Simulation summary

At the rVV10 level, BiSbTe3 (P2/m) shows a heat of formation of -0.17 eV atom⁻¹.
At the PBEsol level, KRbLaYTeS3 (Pm) shows a heat of formation of -1.77 eV atom⁻¹.
At the BLYP level, Sn2Zn3Te5 (I-4m2) (remark: doubtful: it includes the strain energy of another functional's geometry) shows a heat of formation of -0.31 eV atom⁻¹.
According to HSE06, ordered Cs0.5Rb0.5LiTe (P4mm) has a heat of formation of -1.19 eV atom⁻¹.
At the PET-OMAD-S (machine-learned potential) level, In4SbN3 (Pm-3m) shows a heat of formation of 0.83 eV atom⁻¹.
At the r2SCAN+SOC level, As2GaN3 (P3m1) shows a heat of formation of 0.38 eV atom⁻¹.
At the PBEsol+D3(BJ) level, Al5P3Sb2 (R3m) (remark: doubtful: it includes the strain energy of another functional's geometry) shows a heat of formation of -0.24 eV atom⁻¹.
At the PET-MAD-S 1.6 (machine-learned potential) level, Ca2AgAu4Sb3 (P-4m2) shows a heat of formation of -0.48 eV atom⁻¹.
At the PET-MAD-S 1.6 (machine-learned potential) level, TlInCl2F4 (C2/m) shows a heat of formation of -1.94 eV atom⁻¹.
At the PBEsol level, ordered BaTe0.75S0.25 (Pm-3m) shows a heat of formation of -1.82 eV atom⁻¹.
According to r2SCAN+D3(BJ), Zr2TiSe4Te2 (C2/m) has a heat of formation of -1.29 eV atom⁻¹.
At the mBEEF level, La2ScSn2 (Immm) shows a heat of formation of -0.76 eV atom⁻¹.
At the LDA level, IrNi4Zn5 (P4/mmm) (remark: doubtful: it includes the strain energy of another functional's geometry) shows a heat of formation of -0.24 eV atom⁻¹.
At the PBEsol level, A15 V3Au (Pm-3n) shows a heat of formation of -0.09 eV atom⁻¹.
At the PET-MAD-S 1.6 (machine-learned potential) level, ordered ThNBr0.25Cl0.75 (I4mm) shows a heat of formation of -2.43 eV atom⁻¹.
According to MS-B86bl, TaTi5C3N3 (P4mm) has a heat of formation of -1.22 eV atom⁻¹.
At the TPSS level, Au2CdSnS4 (I-42m) (remark: doubtful: it includes the strain energy of another functional's geometry) shows a heat of formation of -0.13 eV atom⁻¹.
According to PBEsol, CsBaIrH6 (F-43m) has a heat of formation of -0.53 eV atom⁻¹.
According to HSE06, Nb4CuSn (I422) has a heat of formation of 0.05 eV atom⁻¹.
According to r2SCAN, Mg6PdIn2 (P-62m) has a heat of formation of -0.28 eV atom⁻¹.
At the r2SCAN level, La4Pt2Cu3Ag3 (Fmm2) shows a heat of formation of -0.51 eV atom⁻¹.
According to PBEsol, BeCd3S4 (P-43m) has a heat of formation of -0.70 eV atom⁻¹.
At the WC level, Al5Sb2As3 (Cm) (remark: doubtful: it includes the strain energy of another functional's geometry) shows a heat of formation of -0.32 eV atom⁻¹.
According to vdW-DF-cx, LaYTa2O8 (P2) has a heat of formation of -3.42 eV atom⁻¹.